DFT results

Within DFT (PBEsol), a neutral Cd-site vacancy in rhombohedral Cm3CdO4 (space group R-3m, No. 166) (supercell size: 32 atoms) (remark: doubtful) is found to have an electronic density of states near the Fermi level (within about 0.4 eV) of 0.491 states/eV per atom and a spin polarization around the Fermi energy of -2.64 %. Within DFT (r2SCAN), a substitutional Ge impurity at the Sb site in tetragonal Bi1 Sb1 U1 (space group P4/nmm, No. 129) (1 out of 8) is found to have an electronic density of states near the Fermi level (within about 0.4 eV) of 0.947 states/eV per atom, a spin polarization around the Fermi energy of 3.75 %, a net spin magnetisation per cell of 0.266 Bohr magnetons and a largest local spin magnetic moment μ_spin of 2.282 Bohr magnetons. A substitutional Y impurity at the In site in phi-AgIn2 (1 out of 16) was studied in DFT (PBEsol), where its electronic density of states near the Fermi level (within about 0.4 eV) equals 0.387 states/eV per atom. Within DFT (PBEsol), a neutral Zr-site vacancy in rhombohedral P2 Sc1 Zr1 (space group R-3m, No. 166) (supercell size: 52 atoms) is found to have an electronic density of states near the Fermi level (within about 0.4 eV) of 0.302 states/eV per atom.